Simulation summary

Crystal, Space group, Case, Theory, Remark, Result
Ti₃RhZn₂, "P4mm, tetragonal", "neutral vacant Ti site (Va_Ti) (next to 9 Ti and 5 Zn), 24-site supercell, all Δμ = 0 relative to the elemental phases", DFT-PBEsol, -, formation energy 2.71 eV
(001) BaCdS₂ surface, "Pnma, orthorhombic", 6.9 Å thick layer, DFT (LDA), -, electron affinity χ 3.87 eV
Ba₂HgAsSb, "P2₁/m, monoclinic", -, DFT-r2SCAN, doubtful, electron band mass 0.27 mₑ
(100) BaMgAg surface, "I4/mmm, tetragonal", 7.1 Å thick layer, DFT-HSE06, -, work function 2.70 eV
CdSiPAs, "I2₁2₁2₁, orthorhombic", -, DFT (LDA), -, computed widest gap in the density of states around EF 1.039 eV; computed highest occupied to lowest unoccupied eigenvalue gap 1.039 eV
TiAu₂Al, -, "film with its surfaces parallel to the (110) planes, thickness of about 9 Å, with substitution of the outermost Al by In", DFT-r2SCAN, -, mean density of states in a window of roughly ±0.2 eV centred on EF 0.532 states/eV per atom; spin polarization P close to the Fermi level 29.10 %; max. atomic spin moment ms 0.863 μB
(100) U₂Rh₂In surface, "P4/mbm, tetragonal", 3.8 Å thick layer, BEEF-vdW, -, mean density of states in a window of roughly ±0.2 eV centred on EF 1.827 states/eV per atom; spin polarization P close to the Fermi level 66.06 %; max. atomic spin moment ms 2.299 μB
Sc5CoAg4, P4/mmm, "(110) surface, 4.6 Å film", DFT (LDA), -, mean density of states in a window of roughly ±0.2 eV centred on EF 0.983 states/eV per atom; max. atomic spin moment ms 0.001 μB
Hf₆GeAs₂, "P31m, trigonal", "neutral interstitial O atom (Oᵢ), 27-site supercell, all Δμ = 0 relative to the elemental phases", SevenNet-0 (machine-learned potential), -, formation energy -3.37 eV
Mn₂ZnC, "P6₃/mmc, hexagonal", "N substituting for C (N_C), N doping level: 12.5%", optB86b-vdW, -, mean density of states in a window of roughly ±0.4 eV centred on EF 0.666 states/eV per atom; spin polarization P close to the Fermi level 2.73 %; total magnetization of the cell 30.13 μB; max. atomic spin moment ms 2.023 μB
BaMnP₂S₈, "P3̄, trigonal", -, r²SCAN+rVV10, -, net magnetization 0.25 μB/atom
BaZnGa, "Pnma, orthorhombic", "neutral Zn self-interstitial (Znᵢ), calculated in a cell of 24 atoms", GAM, -, mean density of states in a window of roughly ±0.4 eV centred on EF 0.553 states/eV per atom